formula, symmetry, case, theory, cell length a [angstrom], length of lattice vector b [angstrom], c-axis length [angstrom], ρ [g/cc], average nearest-neighbor distance [angstrom], distance from aluminum to the closest atom in its first coordination shell [angstrom]
Zn2Al3, C2/m, +2% biaxial strain in the (100) plane, PBEsol, 9.069, 2.860, 7.039, 4.454, 2.745, 2.742